Simulation summary

## B2 NiAl
LDA results
stiffness matrix element C13: 164.1 GPa
stiffness matrix element C33: 238.8 GPa
stiffness matrix element C44: 135.1 GPa
measured: C44 = 116.8 GPa (single crystal)

## Cd₃TeS₂ (Cmc2₁, No. 36), +3.6% uniaxial strain along [100]
PET-OMAD-S (machine-learned potential) results
volume: 27.8 Å³/atom